r2SCAN ΔSCF on r2SCAN+rVV10 geometries predicts that a surface Ru atom (bonded to H, O and 9 Ru, and to N of the adsorbate; 0.9 Å below the adsorbate-free surface's top heavy atom) beside the adsorbed product of the step NH3 → NH2* + H* (NH3 dissociates at a bond to H) on (0001) face of ruthenium with 25% of its hcp hollows filled by oxygen in a 2×2 superstructure (0.99 nm⁻² coverage) (remark: the product may have lower forms) has a BE(Ru 3d5/2) relative to the Fermi edge with single-line experimental calibration of 280.23 eV, a Ru 3d5/2 chemical shift referenced to the substrate's own Ru 3d5/2 line of 0.23 eV, a Ru 3d5/2 CLS in the initial-state approximation, relative to the substrate peak of 0.27 eV and a Ru 3d5/2 XPS shift due to final-state effects, measured from the substrate's own peak of -0.04 eV.
PBEsol ΔSCF on r2SCAN+rVV10 geometries gives a surface Ru atom (bonded to 6 Al and 4 Ru, and to Si and I of the adsorbate; 0.2 Å above the adsorbate-free surface's top heavy atom) beside reacted SiH2I2 (split into SiH (on Ru), H (on Ru), I (on Ru) and I (on Al and Ru)) on clean RuAl(110) surface (1.00 nm⁻² coverage) (remark: its lab check passed, but had no case like this; its calibration, in a metal, may not carry over; other products may be lower) a BE(Ru 3d5/2) relative to the Fermi edge with single-line experimental calibration of 279.07 eV.